Simulation summary

* GaIn5P5As (P3m1): PBEsol (remark: without LO-TO splitting) highest-frequency Γ mode without LO–TO splitting 352 cm⁻¹
* W2MoAl (P42/mmc): PBEsol formation energy -0.13 eV per atom
* RhAg2CsF6 (R-3), ε_[11-20] = +1.6%, uniaxial: r2SCAN (remark: without LO-TO splitting) highest-frequency Γ mode without LO–TO splitting 515 cm⁻¹
* Fe2CrI6 (C2/m): HSE06 largest local spin magnetic moment μ_spin 3.818 μ_B